Computed values

Task: estimate the r2SCAN result for MgSc₂Y [P4/mmm].
Answer: Re(ε) at 633 nm -3.6 and imaginary dielectric function ε_2(633 nm) 18

Task: estimate the r2SCAN result for SrY2Ag2 [P4/mbm].
Answer: Re(ε) at 633 nm -7.1 and imaginary dielectric function ε_2(633 nm) 9.5

Q: What does r2SCAN give for Y2Rh4GaSi3 [P-4m2]?
A: The Re(ε) at 633 nm is -2.3 and the imaginary dielectric function ε_2(633 nm) is 12.

Task: estimate the r2SCAN result for AgZn3Ga [Cmcm].
Answer: Re(ε) at 633 nm -18 and imaginary dielectric function ε_2(633 nm) 39

Task: estimate the r2SCAN result for GaIr₂Mg₃Y₃ [P6̄2m].
Answer: Re(ε) at 633 nm -4.7 and imaginary dielectric function ε_2(633 nm) 24

Task: estimate the r²SCAN+rVV10 result for Bi₄In₂CaSr₂ [C2/m].
Answer: Re(ε) at 633 nm 9.0 and imaginary dielectric function ε_2(633 nm) 14

Q: What does r2SCAN give for PdZr₃ [Cmcm]?
A: The Re(ε) at 633 nm is -6.1 and the imaginary dielectric function ε_2(633 nm) is 28.

Q: What does r2SCAN give for Ni₃Mg₉La [C2/m]?
A: The Re(ε) at 633 nm is -6.8 and the imaginary dielectric function ε_2(633 nm) is 21.

Q: What does r2SCAN give for V₃AsN [Cmcm]?
A: The Re(ε) at 633 nm is 2.4 and the imaginary dielectric function ε_2(633 nm) is 24.

Q: What does r2SCAN give for SnIn₂Pd₈ [Immm]?
A: The Re(ε) at 633 nm is -6.9 and the imaginary dielectric function ε_2(633 nm) is 19.

Q: What does r2SCAN give for AgPdCa₂ [P2₁/m]?
A: The Re(ε) at 633 nm is -10 and the imaginary dielectric function ε_2(633 nm) is 12.

Q: What does r2SCAN give for U₃NaCs₄O₁₂ [Im3̄m]?
A: The Re(ε) at 633 nm is 4.4 and the imaginary dielectric function ε_2(633 nm) is 0.07.

Task: estimate the r2SCAN result for InPt₂S₃ [P3̄m1].
Answer: Re(ε) at 633 nm 5.6 and imaginary dielectric function ε_2(633 nm) 7.6

Q: What does r2SCAN give for Pa₂CH₂ [P3̄m1]?
A: The Re(ε) at 633 nm is 3.3 and the imaginary dielectric function ε_2(633 nm) is 12.

Q: What does r2SCAN give for CoMoNb₆ [I4/mmm]?
A: The Re(ε) at 633 nm is -7.6 and the imaginary dielectric function ε_2(633 nm) is 30.

Task: estimate the r2SCAN result for InPt₃Mg₃ [R3̄m].
Answer: Re(ε) at 633 nm -9.3 and imaginary dielectric function ε_2(633 nm) 14

Q: What does r2SCAN give for Mg₄Sr₃Ba [P4/mmm]?
A: The Re(ε) at 633 nm is -3.5 and the imaginary dielectric function ε_2(633 nm) is 13.

Task: estimate the r2SCAN result for CaMg6In6 [Immm].
Answer: Re(ε) at 633 nm -23 and imaginary dielectric function ε_2(633 nm) 29

Q: What does r2SCAN give for Pd₃Sc₂Si₄ [Cmce]?
A: The Re(ε) at 633 nm is 0.29 and the imaginary dielectric function ε_2(633 nm) is 19.

Q: What does r2SCAN give for AlAu₃Sc₄ [R3̄m]?
A: The Re(ε) at 633 nm is 1.7 and the imaginary dielectric function ε_2(633 nm) is 14.

Q: What does r2SCAN give for La4Pt3Te [P63/mmc]?
A: The Re(ε) at 633 nm is -8.9 and the imaginary dielectric function ε_2(633 nm) is 11.

Task: estimate the r2SCAN result for Ba4Bi3O10 [I4/mmm].
Answer: Re(ε) at 633 nm 1.8 and imaginary dielectric function ε_2(633 nm) 0.12

Task: estimate the r2SCAN result for Sr4Au [Pm-3m].
Answer: Re(ε) at 633 nm -9.7 and imaginary dielectric function ε_2(633 nm) 4.9

Task: estimate the r2SCAN result for Pd₆Sc₅Ca [Cmmm].
Answer: Re(ε) at 633 nm -5.6 and imaginary dielectric function ε_2(633 nm) 6.1

Q: What does r2SCAN give for In₅Rh₂Ca [Immm]?
A: The Re(ε) at 633 nm is -7.8 and the imaginary dielectric function ε_2(633 nm) is 19.

Q: What does r2SCAN give for TiZr₂HfN [P4/mmm]?
A: The Re(ε) at 633 nm is -0.53 and the imaginary dielectric function ε_2(633 nm) is 16.

Task: estimate the r2SCAN result for Au₄Pd₂Ba₃ [C2/m].
Answer: Re(ε) at 633 nm 2.8 and imaginary dielectric function ε_2(633 nm) 10

Task: estimate the r²SCAN+rVV10 result for buckhornite (AuBiPb₂Te₂S₃).
Answer: Re(ε) at 633 nm 15 and imaginary dielectric function ε_2(633 nm) 8.0

Q: What does r2SCAN give for Sc2RuSn2 [C2/m]?
A: The Re(ε) at 633 nm is 2.1 and the imaginary dielectric function ε_2(633 nm) is 20.

Q: What does r2SCAN give for RhSrN [P4₂/mmc]?
A: The Re(ε) at 633 nm is -1.7 and the imaginary dielectric function ε_2(633 nm) is 3.8.

Q: What does r2SCAN give for PdTi₂Si₂ [C2/m]?
A: The Re(ε) at 633 nm is 1.6 and the imaginary dielectric function ε_2(633 nm) is 20.

Q: What does r2SCAN give for GaVTiN [P3̄m1]?
A: The Re(ε) at 633 nm is 5.1 and the imaginary dielectric function ε_2(633 nm) is 26.